Calculated properties

Formula; Symmetry; Case; Theory; d_max from C to its first coordination shell [Å]; Dilatation ΔV/V [%]
C4F12O5Sb2; C2/c; at 2 GPa; r²SCAN+D3(BJ); 1.340; -11.67